First-principles data

[transition-state theory on rev-vdW-DF2//r²SCAN+rVV10] bare W(110) surface, reaction benzotriazole → C6H4N3* + H* (by C-H scission), at a gas pressure of 10 Pa, in a 1.13 nm² simulation cell (remark: this method missed its lab check on sticking probabilities; assumes that the H is carried off; with estimated vibrations): log10 of the site-normalized net reaction rate in s⁻¹ at 150 °C, with competing channels neglected = 4.4, log10 of the site-normalized net reaction rate in s⁻¹ at 250 °C, with competing channels neglected = 4.3, log10 of the site-normalized net reaction rate in s⁻¹ at 350 °C, with competing channels neglected = 4.3, log10 of the site-normalized net reaction rate in s⁻¹ at 450 °C, with competing channels neglected = 4.3
[transition-state theory on HSE06-D3(BJ)//r²SCAN+rVV10] amorphous SiO2 surface with an OH density of 4.1 nm⁻², reaction Ru(tmm)(CO)3 → Ru(tmm)(CO)2* + CO (Ru(tmm)(CO)3 = tricarbonyl(trimethylenemethane)ruthenium) at a full inhibitor layer of methanesulfonic acid (bound by MeSO3H + OH* → CH3SO3* + H2O; 3.4 per nm²), at a gas pressure of 10 Pa, in a 1.45 nm² simulation cell (remark: not checked against measurements; from a constrained structure, not a true saddle; one patch of a glass that a learned potential made; the constraint may raise the top; the slab has a lower form; with estimated vibrations): log10 of the site-normalized net reaction rate in s⁻¹ at 150 °C, with competing channels neglected = -33.8, log10 of the site-normalized net reaction rate in s⁻¹ at 250 °C, with competing channels neglected = -27.7, log10 of the site-normalized net reaction rate in s⁻¹ at 350 °C, with competing channels neglected = -23.5
[transition-state theory on rev-vdW-DF2//r²SCAN+rVV10] amorphous Si3N4 with 4.3 NH2 and 4.3 NH per nm², reaction RuO4 → RuO4* (in which the surface's Si-N bond parts) at a full inhibitor layer of acetylacetone (enol) (bound by Hacac + NH2* → C5H7O2* + NH3; 3.4 per nm²), less one molecule per cell,, 1.16 nm² cell, gas at 10 Pa (remark: not checked against measurements; from a constrained structure, not a true saddle; its edge-sharing tetrahedra may be unusually reactive; one patch of a glass that a learned potential made; other bonds change too; the final products' energy is unknown; the slab has a lower form; with estimated vibrations): log10 of the site-normalized net reaction rate in s⁻¹ at 150 °C, with competing channels neglected = -46.1, log10 of the site-normalized net reaction rate in s⁻¹ at 250 °C, with competing channels neglected = -37.1, log10 of the site-normalized net reaction rate in s⁻¹ at 350 °C, with competing channels neglected = -31.0
[transition-state theory on HSE06-D3(BJ)//r²SCAN+rVV10] amorphous HfO2 surface with an OH density of 6.7 nm⁻², reaction [I]* + HfCl4 → Cl* + [I]HfCl3 at a full inhibitor layer of iodoethane (bound by EtI → C2H5* + I*; 1.7 per nm²), at a gas pressure of 10 Pa, in a 1.19 nm² simulation cell (remark: not checked against measurements; no saddle was found; one patch of a glass that a learned potential made; the adsorbed product is only the whole precursor, with a bridging ligand; the products lie above the transition state; with estimated vibrations): log10 of the site-normalized net reaction rate in s⁻¹ at 150 °C, with competing channels neglected = -20.5, log10 of the site-normalized net reaction rate in s⁻¹ at 250 °C, with competing channels neglected = -12.9, log10 of the site-normalized net reaction rate in s⁻¹ at 350 °C, with competing channels neglected = -7.9